DFT results

When Au₂CoIrSr₈ (#139) is calculated with DFT (LDA) (remark: doubtful), the largest local spin magnetic moment μ_spin is 0.000 Bohr magnetons.